| formula | case | method | remark | result |
|---|---|---|---|---|
| C on O's site with added H near the interface of amorphous Al2O3 on β-Ga2O3(-201) | β-Ga2O3, d = 0.8 Å from interface 1 | DFT-HSE06 | one site in one model; a metastable level; this method missed its lab check | (0/-1) defect level above EV of β-Ga2O3 2.25 eV |
| C on O's site near the interface of amorphous SiO2 on β-Ga2O3(-201) | 3.2 Å into the β-Ga2O3 from interface 1 | DFT-HSE06 | one site in one model; a metastable level; includes a wider rearrangement of the stack; an unsure charge correction; its depth differs with its charge; this method missed its lab check | (+6/+5) defect level above EV of β-Ga2O3 3.70 eV |